First-principles data

Calculations on a neutral Si monovacancy (site 7 of 8) in orthorhombic SnGe2Si4 (Imm2) (28-atom supercell, referenced to the pure elements) with PET-OMAD-S (machine-learned potential) yield a formation energy of 1.86 eV. Calculations on a neutral interstitial Ne atom in tetragonal KTlSe2 (I4/mcm) (32-atom supercell, referenced to the pure elements) with hybrid DFT (HSE06) (remark: doubtful: it includes the strain energy of another functional's geometry) yield a formation energy of 1.27 eV.